Computed values

gaseous SiF3(hmds), name: (bis(trimethylsilyl)amino)trifluorosilane | G0W0@ωB97X-D3(BJ)//ωB97X-D3(BJ) | vertical ionization energy from occupied level 7 (counted from the HOMO, degenerate levels as one): 14.0 eV | vertical ionization energy from occupied level 8 (counted from the HOMO, degenerate levels as one): 14.4 eV | vertical ionization energy from occupied level 9 (counted from the HOMO, degenerate levels as one): 14.5 eV | vertical ionization energy from occupied level 10 (counted from the HOMO, degenerate levels as one): 14.9 eV | vertical ionization energy from occupied level 11 (counted from the HOMO, degenerate levels as one): 14.9 eV | vertical ionization energy from occupied level 12 (counted from the HOMO, degenerate levels as one): 15.0 eV
gaseous TaF4(NiPr2), name: (diisopropylamido)tetrafluorotantalum | G0W0@ωB97X-D3(BJ)//ωB97X-D3(BJ) (remark: not checked against measurements) | vertical ionization energy from occupied level 7 (counted from the HOMO, degenerate levels as one): 14.1 eV | vertical ionization energy from occupied level 8 (counted from the HOMO, degenerate levels as one): 14.2 eV | vertical ionization energy from occupied level 9 (counted from the HOMO, degenerate levels as one): 14.4 eV | vertical ionization energy from occupied level 10 (counted from the HOMO, degenerate levels as one): 14.7 eV | vertical ionization energy from occupied level 11 (counted from the HOMO, degenerate levels as one): 14.8 eV | vertical ionization energy from occupied level 12 (counted from the HOMO, degenerate levels as one): 15.3 eV
gaseous WH2Cl4, name: tetrachlorodihydridotungsten | G0W0@ωB97X-D3(BJ)//ωB97X-D3(BJ) (remark: not checked against measurements) | vertical ionization energy from occupied level 7 (counted from the HOMO, degenerate levels as one): 13.9 eV | vertical ionization energy from occupied level 8 (counted from the HOMO, degenerate levels as one): 14.2 eV | vertical ionization energy from occupied level 9 (counted from the HOMO, degenerate levels as one): 14.2 eV | vertical ionization energy from occupied level 10 (counted from the HOMO, degenerate levels as one): 15.1 eV | vertical ionization energy from occupied level 11 (counted from the HOMO, degenerate levels as one): 15.5 eV | vertical ionization energy from occupied level 12 (counted from the HOMO, degenerate levels as one): 25.1 eV
gaseous TiCpF2, name: (cyclopentadienyl)difluorotitanium | G0W0@ωB97X-D3(BJ)//ωB97X-D3(BJ) (remark: not checked against measurements) | vertical ionization energy from occupied level 7 (counted from the HOMO, degenerate levels as one): 14.0 eV | vertical ionization energy from occupied level 8 (counted from the HOMO, degenerate levels as one): 14.2 eV | vertical ionization energy from occupied level 9 (counted from the HOMO, degenerate levels as one): 14.2 eV | vertical ionization energy from occupied level 10 (counted from the HOMO, degenerate levels as one): 14.5 eV | vertical ionization energy from occupied level 11 (counted from the HOMO, degenerate levels as one): 14.8 eV | vertical ionization energy from occupied level 12 (counted from the HOMO, degenerate levels as one): 14.9 eV